Simulation summary

With HSE06 + spin-orbit coupling, we obtain for electron carriers in PbBa$_{2}$ (space group Pnma) a Seebeck coefficient at 900 K (doping 1e+18 per cm³) of -145 μV/K, a Seebeck coefficient at 900 K (doping 1e+19 per cm³) of -188 μV/K, a Seebeck coefficient at 900 K (doping 1e+20 per cm³) of -179 μV/K and a Seebeck coefficient at 900 K (doping 1e+21 per cm³) of -83 μV/K.
Calculations on holes in Ba$_{5}$SeS$_{4}$ (space group Immm) with HSE06 + spin-orbit coupling yield a Seebeck coefficient at 900 K (doping 1e+18 per cm³) of 754 μV/K, a Seebeck coefficient at 900 K (doping 1e+19 per cm³) of 556 μV/K, a Seebeck coefficient at 900 K (doping 1e+20 per cm³) of 359 μV/K and a Seebeck coefficient at 900 K (doping 1e+21 per cm³) of 172 μV/K.
Calculations on electron carriers in Al$_{2}$Sr$_{3}$Ge$_{4}$ (space group C2/m) with HSE06 + spin-orbit coupling yield a Seebeck coefficient at 900 K (doping 1e+18 per cm³) of -18 μV/K, a Seebeck coefficient at 900 K (doping 1e+19 per cm³) of -31 μV/K, a Seebeck coefficient at 900 K (doping 1e+20 per cm³) of -110 μV/K and a Seebeck coefficient at 900 K (doping 1e+21 per cm³) of -99 μV/K.
With HSE06 + spin-orbit coupling, we obtain for electron carriers in As$_{2}$Te$_{2}$S (space group R$\bar{3}$m) a Seebeck coefficient at 900 K (doping 1e+18 per cm³) of -414 μV/K, a Seebeck coefficient at 900 K (doping 1e+19 per cm³) of -350 μV/K, a Seebeck coefficient at 900 K (doping 1e+20 per cm³) of -208 μV/K and a Seebeck coefficient at 900 K (doping 1e+21 per cm³) of -123 μV/K.
Calculations on electrons in SrAg2SiSe2S2 (space group C2) with r²SCAN + spin-orbit coupling (remark: The undoped crystal's own electrons and holes change the coefficient by 10 μV/K or more up to 10¹⁸ per cm³ at 900 K, and the second set's often at heavier doping and lower temperature too. Those values hang on the gap, and on giving electrons and holes the same relaxation time. r2SCAN usually makes a gap too narrow. HSE06 gives these bands a gap of 1.35 eV) yield a Seebeck coefficient at 900 K (doping 1e+18 per cm³) of -466 μV/K, a Seebeck coefficient at 900 K (doping 1e+19 per cm³) of -285 μV/K and a Seebeck coefficient at 900 K (doping 1e+20 per cm³) of -128 μV/K.
With HSE06 + spin-orbit coupling, we obtain for electron carriers in InBa (space group Cmcm) a Seebeck coefficient at 900 K (doping 1e+18 per cm³) of -10 μV/K, a Seebeck coefficient at 900 K (doping 1e+19 per cm³) of -10 μV/K, a Seebeck coefficient at 900 K (doping 1e+20 per cm³) of -11 μV/K and a Seebeck coefficient at 900 K (doping 1e+21 per cm³) of -28 μV/K.
With HSE06 + spin-orbit coupling, we obtain for holes in Ca$_{2}$GeSe$_{3}$ (space group Immm) a Seebeck coefficient at 900 K (doping 1e+18 per cm³) of 722 μV/K, a Seebeck coefficient at 900 K (doping 1e+19 per cm³) of 523 μV/K, a Seebeck coefficient at 900 K (doping 1e+20 per cm³) of 324 μV/K and a Seebeck coefficient at 900 K (doping 1e+21 per cm³) of 118 μV/K.
With HSE06 + spin-orbit coupling, we obtain for electron carriers in BaAs$_{2}$P (space group C2/m) a Seebeck coefficient at 900 K (doping 1e+18 per cm³) of -505 μV/K, a Seebeck coefficient at 900 K (doping 1e+19 per cm³) of -374 μV/K, a Seebeck coefficient at 900 K (doping 1e+20 per cm³) of -189 μV/K and a Seebeck coefficient at 900 K (doping 1e+21 per cm³) of -87 μV/K.
Calculations on holes in Zn$_{2}$Ca$_{2}$As$_{3}$ (space group C2/m) with r²SCAN + spin-orbit coupling (remark: The undoped crystal's own electrons and holes change the coefficient by 10 μV/K or more up to 10¹⁸ per cm³ at 600 K and up to 10¹⁹ at 900 K, and the second set's often at heavier doping and lower temperature too. Those values hang on the gap, and on giving electrons and holes the same relaxation time. r2SCAN usually makes a gap too narrow. HSE06 gives these bands a gap of 0.80 eV) yield a Seebeck coefficient at 900 K (doping 1e+18 per cm³) of 93 μV/K, a Seebeck coefficient at 900 K (doping 1e+19 per cm³) of 271 μV/K, a Seebeck coefficient at 900 K (doping 1e+20 per cm³) of 199 μV/K and a Seebeck coefficient at 900 K (doping 1e+21 per cm³) of 46 μV/K.
Calculations on holes in Pd$_{3}$NiZrHf$_{2}$As$_{4}$ (space group Pm) with HSE06 + spin-orbit coupling yield a Seebeck coefficient at 900 K (doping 1e+18 per cm³) of -4 μV/K, a Seebeck coefficient at 900 K (doping 1e+19 per cm³) of -4 μV/K, a Seebeck coefficient at 900 K (doping 1e+20 per cm³) of 2 μV/K and a Seebeck coefficient at 900 K (doping 1e+21 per cm³) of 32 μV/K.
With r²SCAN + spin-orbit coupling, we obtain for electron carriers in Ga$_{7}$Ni$_{3}$ (space group Im$\bar{3}$m) (remark: The undoped crystal's own electrons and holes change the coefficient by 10 μV/K or more up to 10²¹ per cm³ at 300 K, up to 10²¹ at 600 K and up to 10²¹ at 900 K, and the second set's often at heavier doping and lower temperature too. Those values hang on the overlap, and on giving electrons and holes the same relaxation time. HSE06 gives these bands no gap) a Seebeck coefficient at 900 K (doping 1e+18 per cm³) of -10 μV/K, a Seebeck coefficient at 900 K (doping 1e+19 per cm³) of -10 μV/K, a Seebeck coefficient at 900 K (doping 1e+20 per cm³) of -10 μV/K and a Seebeck coefficient at 900 K (doping 1e+21 per cm³) of -8 μV/K.
With HSE06 + spin-orbit coupling, we obtain for electron carriers in BaLiAs (space group P$\bar{6}$m2) a Seebeck coefficient at 900 K (doping 1e+18 per cm³) of -573 μV/K, a Seebeck coefficient at 900 K (doping 1e+19 per cm³) of -382 μV/K, a Seebeck coefficient at 900 K (doping 1e+20 per cm³) of -234 μV/K and a Seebeck coefficient at 900 K (doping 1e+21 per cm³) of -168 μV/K.
With HSE06 + spin-orbit coupling, we obtain for holes in SrBa$_{2}$Te$_{3}$ (space group P$\bar{3}$m1) a Seebeck coefficient at 900 K (doping 1e+18 per cm³) of 616 μV/K, a Seebeck coefficient at 900 K (doping 1e+19 per cm³) of 418 μV/K, a Seebeck coefficient at 900 K (doping 1e+20 per cm³) of 228 μV/K and a Seebeck coefficient at 900 K (doping 1e+21 per cm³) of 86 μV/K.
With HSE06 + spin-orbit coupling, we obtain for electron carriers in Al$_{3}$KCs$_{2}$F$_{12}$ (space group R$\bar{3}$m) a Seebeck coefficient at 900 K (doping 1e+18 per cm³) of -545 μV/K, a Seebeck coefficient at 900 K (doping 1e+19 per cm³) of -348 μV/K and a Seebeck coefficient at 900 K (doping 1e+20 per cm³) of -164 μV/K.
With r²SCAN + spin-orbit coupling, we obtain for holes in YbCs$_{2}$Cl$_{4}$ (space group I4/mmm) (remark: The undoped crystal's own electrons and holes change the coefficient by 10 μV/K or more up to 10¹⁹ per cm³ at 300 K, up to 10²¹ at 600 K and up to 10²¹ at 900 K, and the second set's often at heavier doping and lower temperature too. Those values, of which some even have their sign reversed, hang on the gap, and on giving electrons and holes the same relaxation time. r2SCAN usually makes a gap too narrow. HSE06 gives these bands a gap of 2.19 eV; The holes are so heavy that they may hop rather than move in bands, which the calculation assumes) a Seebeck coefficient at 900 K (doping 1e+18 per cm³) of -194 μV/K, a Seebeck coefficient at 900 K (doping 1e+19 per cm³) of -197 μV/K, a Seebeck coefficient at 900 K (doping 1e+20 per cm³) of -223 μV/K and a Seebeck coefficient at 900 K (doping 1e+21 per cm³) of -188 μV/K.
Calculations on holes in lanthanum vanadate (LaVO$_{4}$) (space group P2$_{1}$/c) with r²SCAN + spin-orbit coupling yield a Seebeck coefficient at 900 K (doping 1e+18 per cm³) of 810 μV/K, a Seebeck coefficient at 900 K (doping 1e+19 per cm³) of 612 μV/K, a Seebeck coefficient at 900 K (doping 1e+20 per cm³) of 414 μV/K and a Seebeck coefficient at 900 K (doping 1e+21 per cm³) of 219 μV/K.
Calculations on electron carriers in SnBiAgS$_{3}$ (space group P2$_{1}$/m) with r²SCAN + spin-orbit coupling (remark: The undoped crystal's own electrons and holes change the coefficient by 10 μV/K or more up to 10¹⁸ per cm³ at 900 K, and the second set's often at heavier doping and lower temperature too. Those values hang on the gap, and on giving electrons and holes the same relaxation time. r2SCAN usually makes a gap too narrow. HSE06 gives these bands a gap of 1.23 eV) yield a Seebeck coefficient at 900 K (doping 1e+18 per cm³) of -423 μV/K, a Seebeck coefficient at 900 K (doping 1e+19 per cm³) of -503 μV/K, a Seebeck coefficient at 900 K (doping 1e+20 per cm³) of -314 μV/K and a Seebeck coefficient at 900 K (doping 1e+21 per cm³) of -132 μV/K.
With r²SCAN + spin-orbit coupling, we obtain for holes in Ru$_{5}$Nb$_{3}$B$_{2}$ (space group P4/mbm) (remark: The undoped crystal's own electrons and holes change the coefficient by 10 μV/K or more up to 10²¹ per cm³ at 300 K, up to 10²¹ at 600 K and up to 10²¹ at 900 K, and the second set's often at heavier doping and lower temperature too. Those values hang on the overlap, and on giving electrons and holes the same relaxation time. r2SCAN can close a real gap) a Seebeck coefficient at 900 K (doping 1e+18 per cm³) of 5 μV/K, a Seebeck coefficient at 900 K (doping 1e+19 per cm³) of 5 μV/K, a Seebeck coefficient at 900 K (doping 1e+20 per cm³) of 5 μV/K and a Seebeck coefficient at 900 K (doping 1e+21 per cm³) of 6 μV/K.
Calculations on electron carriers in Sn$_{2}$Ca$_{6}$NF (space group Fm$\bar{3}$m) with HSE06 + spin-orbit coupling yield a Seebeck coefficient at 900 K (doping 1e+18 per cm³) of -156 μV/K, a Seebeck coefficient at 900 K (doping 1e+19 per cm³) of -304 μV/K and a Seebeck coefficient at 900 K (doping 1e+20 per cm³) of -148 μV/K.
With HSE06 + spin-orbit coupling, we obtain for electron carriers in silica (SiO$_{2}$) (space group P2$_{1}$/c) a Seebeck coefficient at 900 K (doping 1e+18 per cm³) of -556 μV/K, a Seebeck coefficient at 900 K (doping 1e+19 per cm³) of -358 μV/K and a Seebeck coefficient at 900 K (doping 1e+20 per cm³) of -173 μV/K.
With r²SCAN + spin-orbit coupling, we obtain for holes in Te$_{2}$O$_{3}$F$_{2}$ (space group P$\bar{1}$) a Seebeck coefficient at 900 K (doping 1e+18 per cm³) of 789 μV/K, a Seebeck coefficient at 900 K (doping 1e+19 per cm³) of 591 μV/K, a Seebeck coefficient at 900 K (doping 1e+20 per cm³) of 393 μV/K and a Seebeck coefficient at 900 K (doping 1e+21 per cm³) of 193 μV/K.
With r²SCAN + spin-orbit coupling, we obtain for electron carriers in double perovskite ReBa$_{2}$NaO$_{6}$ a Seebeck coefficient at 900 K (doping 1e+18 per cm³) of -740 μV/K, a Seebeck coefficient at 900 K (doping 1e+19 per cm³) of -542 μV/K, a Seebeck coefficient at 900 K (doping 1e+20 per cm³) of -344 μV/K and a Seebeck coefficient at 900 K (doping 1e+21 per cm³) of -152 μV/K.
With r²SCAN + spin-orbit coupling, we obtain for electron carriers in beta-Hg$_{3}$K$_{2}$Ge$_{2}$S$_{8}$ a Seebeck coefficient at 900 K (doping 1e+18 per cm³) of -535 μV/K, a Seebeck coefficient at 900 K (doping 1e+19 per cm³) of -339 μV/K, a Seebeck coefficient at 900 K (doping 1e+20 per cm³) of -159 μV/K and a Seebeck coefficient at 900 K (doping 1e+21 per cm³) of -51 μV/K.
With r²SCAN + spin-orbit coupling, we obtain for holes in Al$_{5}$Mo (space group P6$_{3}$22) (remark: The undoped crystal's own electrons and holes change the coefficient by 10 μV/K or more up to 10²¹ per cm³ at 300 K, up to 10²¹ at 600 K and up to 10²¹ at 900 K, and the second set's often at heavier doping and lower temperature too. Those values, of which some even have their sign reversed, hang on the overlap, and on giving electrons and holes the same relaxation time. HSE06 gives these bands no gap) a Seebeck coefficient at 900 K (doping 1e+18 per cm³) of -2 μV/K, a Seebeck coefficient at 900 K (doping 1e+19 per cm³) of -2 μV/K, a Seebeck coefficient at 900 K (doping 1e+20 per cm³) of -2 μV/K and a Seebeck coefficient at 900 K (doping 1e+21 per cm³) of -4 μV/K.